Computed values

Formula; System; Theory; Remark; ⁷¹Ga quadrupole coupling constant (C_Q) [MHz]
InGaZnO4 with an amorphous structure; Ga atom (bonded to 5 O at 1.86 to 2.00 Å), defect-free, quenched sample 5; LAK on r2SCAN geometries; "such values missed their lab check; a learned potential made the glass"; 24.8